DFT results

Q: What does r²SCAN+rVV10 give for a Br atom occupying an O lattice site (Br_O) in rhombohedral barium metatitanate (site fraction 1/21) (remark: doubtful: the cell isn't fully relaxed)?
A: The ΔE_sub is 4.99 eV.